DFT results

When O-site N with added H close to the a-HfO2/a-InGaZn4O7 interface (within non-crystalline InGaZn4O7, 2.7 Å from interface no. 1) is calculated with DFT-r2SCAN (remark: one site in one model; not checked against measurements), the binding energy (positive if bound) relative to interstitial H 5.8 Å into the amorphous InGaZn4O7, Fermi level at the CBM of amorphous InGaZn4O7 is 1.34 eV.